{"formula": "K5NaSb2", "sg": "P3m1, no. 156", "xc": "r²SCAN", "remark": "doubtful", "hole mass (harmonic mean over directions) [m_e]": 1.392}